Simulation summary

NiScNO [#47], neutral O<sub>i</sub>, 32 atoms per supercell
functional: PBEsol
average DOS within approximately ±0.4 eV of the Fermi level: 0.381 states/eV per atom
near-E<sub>F</sub> spin polarization: 0.24 %
total magnetization of the cell: 0.161 μ_B
highest spin moment of any atom: 1.137 μ_B

NiCdCs<sub>2</sub>F<sub>6</sub> [#225], neutral V<sub>Cs</sub>, 30-atom simulation cell, with respect to the elemental phases
functional: r2SCAN+rVV10
remark: not the ground state; doubtful: the run may have ended in a false, metastable or unconverged electronic or spin state
defect formation enthalpy ΔH<sub>f</sub>: 5.94 eV

BiCuSr [#194], (11-20) facet, 6.9 Å thick film
functional: HSE06
calculated band-gap energy: 0.49 eV

CuAg<sub>8</sub> [#148]
functional: MEAM (force field)
c<sub>44</sub>: 30.62 GPa
Poisson's ratio (Voigt–Reuss–Hill average): 0.363
polycrystalline longitudinal sound velocity: 3.926 km s⁻¹
transverse elastic wave velocity in the polycrystal: 1.818 km s⁻¹
Debye temperature from elastic constants: 240.6 K

Hf<sub>3</sub>S<sub>2</sub>Se<sub>2</sub>Te<sub>2</sub> [#5]
functional: HSE06+D3
calculated minimum vertical band gap: 1.542 eV

Ag<sub>3</sub>Ni<sub>2</sub>PtO<sub>6</sub> [#12]
functional: PBEsol
remark: without LO-TO splitting
top zone-centre optical mode: 596 cm-1

GaIn<sub>2</sub>P<sub>2</sub>Sb [#8], (0 1 0) facet, 6.3 Å thick film
functional: PBEsol
surface energy: 0.61 J/m²

Li2TiO3 [C2/c]
functional: rigid-ion Morse (force field)
cell volume per atom: 8.9 Å³ per atom

Pt<sub>2</sub>YGe<sub>2</sub> [#129]
functional: r²SCAN
average DOS within approximately ±0.4 eV of the Fermi level: 0.478 states/eV per atom

InAgBaP<sub>2</sub> [#12], neutral V<sub>Ba</sub>, 30-atom simulation cell, with respect to the elemental phases
functional: r²SCAN
defect formation enthalpy ΔH<sub>f</sub>: 4.14 eV

RhY<sub>2</sub>Si<sub>3</sub> [#194]
functional: HSEsol
average DOS within approximately ±0.4 eV of the Fermi level: 0.247 states/eV per atom

Cu<sub>2</sub>SiS<sub>3</sub> [#44], (1 0 0) facet, 10.9 Å thick film
functional: HISS
remark: doubtful: it includes the strain energy of another functional's geometry
surface energy: 0.33 J/m²

Hf<sub>5</sub>Te<sub>8</sub> [#12], I<sub>Te</sub> (site 1 of 3), 1 out of 16
functional: r²SCAN
average DOS within approximately ±0.4 eV of the Fermi level: 0.472 states/eV per atom

CuBa<sub>2</sub>O<sub>3</sub> [#71], Ti<sub>Ba</sub>, 1 out of 10
functional: PET-OMat-S (machine-learned potential)
substitution energy E<sub>sub</sub>: -0.86 eV

Al<sub>4</sub>PdPt<sub>3</sub>Ca<sub>2</sub> [#115], neutral V<sub>Pt</sub> (5-fold site), 30-atom simulation cell, with respect to the elemental phases
functional: MACE-MPA-0 (machine-learned potential)
defect formation enthalpy ΔH<sub>f</sub>: 3.28 eV

Ni<sub>5</sub>Fe<sub>4</sub> [#71], (0 1 0) facet, 8.8 Å thick film
functional: r²SCAN
remark: doubtful: a label or description may not fit the structure that was computed
E<sub>vac</sub> − E<sub>F</sub>: 4.12 eV

Zn<sub>11</sub>Yb [#141], neutral Yb<sub>Zn</sub> (site 1 of 3), 24 atoms per supercell
functional: optPBE-vdW
average DOS within approximately ±0.4 eV of the Fermi level: 0.218 states/eV per atom

Sc2ZrPd [P4/mmm], (110) surface, 9.3 Å film
functional: r²SCAN
average DOS within approximately ±0.2 eV of the Fermi level: 0.904 states/eV per atom

Mg<sub>2</sub>SrBaSi<sub>2</sub> [#99], neutral Mg<sub>Ba</sub>, 24 atoms per supercell
functional: rSCAN
average DOS within approximately ±0.4 eV of the Fermi level: 0.128 states/eV per atom

GaInAg<sub>2</sub>Mg<sub>4</sub>S<sub>8</sub> [#38]
functional: r²SCAN
enthalpy of formation: -1.13 eV per atom

HfS<sub>2</sub> [#227], (0 0 1) facet, 7.7 Å thick film
functional: PBEsol
electron affinity χ: 5.11 eV

PtTe<sub>5</sub> [#10], (1 0 0) facet, 5.1 Å thick film
functional: r2SCAN+SOC
average DOS within approximately ±0.2 eV of the Fermi level: 0.610 states/eV per atom

BiSbTe<sub>3</sub> [#31], Sn<sub>Bi</sub> (6-fold site), 1 out of 8
functional: HSE06+D3(BJ)
calculated maximum gap around the Fermi energy: 0.662 eV
calculated HOMO-LUMO gap: 0.000 eV

Sn<sub>3</sub>Ge<sub>5</sub> [#215]
functional: MACE-MPA-0 (machine-learned potential)
cell volume per atom: 27.4 Å³ per atom

SnGe<sub>4</sub>SiN<sub>8</sub> [#82], In<sub>Ge</sub>, 1 out of 8
functional: PBEsol
substitution energy E<sub>sub</sub>: 2.00 eV

Ni<sub>2</sub>Mo<sub>3</sub>N [#213], C<sub>N</sub>, 1 out of 4
functional: HSE06
remark: doubtful: the average over energy may be far from the value at the Fermi level itself, and can even change the other way
average DOS within approximately ±0.4 eV of the Fermi level: 0.472 states/eV per atom

Sn<sub>3</sub>Pd<sub>5</sub>Cu<sub>3</sub> [#8]
functional: PET-OMat-S (machine-learned potential)
Debye temperature from elastic constants: 219.6 K

CdO, thin film exposing the (10-10) face, thickness ≈ 13 Å, Se substituted for the outermost O
functional: optB86b-vdW
E<sub>vac</sub> − E<sub>F</sub>: 5.09 eV

Cd2Zn4S5Se [Cm], neutral Zn vacancy (site 4 of 4), 36-atom cell, from the pure elements
functional: r²SCAN
defect formation enthalpy ΔH<sub>f</sub>: 3.96 eV

Zr2TaGe6 [C222]
functional: PBEsol
bulk modulus B: 138 GPa

HgAg<sub>2</sub>I<sub>4</sub> [#121], Zn<sub>Hg</sub>, 1 out of 8
functional: HSE06
lattice constant a: 6.611 Å
cell parameter along the c axis: 12.74 Å
average of the 4 shortest interatomic distances from the doping site: 2.644 Å
volumetric strain based on volume per atom: -0.431 %

RuCr<sub>8</sub> [#139]
functional: r²SCAN
c<sub>33</sub>: 522.9 GPa
c<sub>44</sub>: 116.2 GPa
Poisson's ratio (Voigt–Reuss–Hill average): 0.295
polycrystalline longitudinal sound velocity: 7.517 km s⁻¹
transverse elastic wave velocity in the polycrystal: 4.056 km s⁻¹
Debye temperature from elastic constants: 594.8 K